DFT results

| Compound | Symmetry | Functional | Result |
|---|---|---|---|
| CaFe2(SeO3)4 | P1 | r2SCAN+U shifted to the HSE06 gap | long-wavelength refractive index 1.97; ε_∞ 3.87; n at 589 nm 2.03; Δn (long-wavelength limit) 0.154; birefringence (λ = 589 nm) 0.174; Abbe number V_d 19 |
| SrCu11 intermetallic | I4_1/amd | r²SCAN | unscreened Drude ħω_p 5.19 eV; unscreened plasma energy (minimum over polarisation directions) 4.81 eV; lowest bulk plasmon energy 7.49 eV; −Re(ε)/Im(ε) at a wavelength of 633 nm 1.0; solar absorptance of an opaque sample 25 %; daylight transmission at 10 nm thickness 36 % |
| Rb2H2Se | C2/c | HSE | calculated min. direct gap 4.27 eV; calculated band gap with SOC 4.07 eV |
| zinc beryllium telluride (ZnBeTe2) | Pna2_1 | r2SCAN shifted to the HSE06 gap with spin–orbit coupling | refractive index n_a at 589 nm 2.83; refractive index at 589 nm for light polarized along b 2.86; refractive index along the c axis at 589 nm 2.88 |
| Cu2Au4Al3 | C2/c | r²SCAN | average partial charge on copper by Bader partitioning -0.17 e; average partial charge on gold by Bader partitioning -1.30 e; average partial charge on aluminum by Bader partitioning 1.85 e |
| Li3Ni3IO8 | R-3m | r2SCAN+U | energy offset ΔE to the next same-spin valence band 0.00 eV |
| magnesium gallium fluoride (MgGaF6) | Fm-3m | r²SCAN | elastic modulus c11 182 GPa; elastic modulus c12 30.3 GPa; elastic modulus c44 12.8 GPa |
| gallium fluoride (GaF2) | C2/c | r²SCAN | hole effective mass at 6° from the c axis 0.93 m_e; hole eff. mass (b direction) 2.1 m_e; hole effective mass at 6° from the a* axis 12 m_e |
| Ba2H3Br | P-3m1 | r²SCAN | magnitude of the Br quadrupole coupling constant 5.92 MHz; highest pure quadrupole resonance frequency of bromine 2.96 MHz |
| NiPd2AuAl4 intermetallic | R-3m | r²SCAN | L* value 73; redness (a*) -5; CIELAB b* (+ yellow, − blue) -6; CIE 1976 a,b chroma 8 |
| CsLiAlSb2 | C2/m | HSE | calculated band gap with SOC 0.00 eV |
| yttrium silver germanide (Y2AgGe3) | Fmmm | r²SCAN | occupation n_4d per Y atom 2.2; occupied Y 4d band centre relative to E_F -2.56 eV; occupation n_4d per Ag atom 9.7; occupied Ag 4d band centre relative to E_F -6.20 eV; occupation n_4s per Ge atom 1.3; occupied Ge 4s band centre relative to E_F -9.69 eV |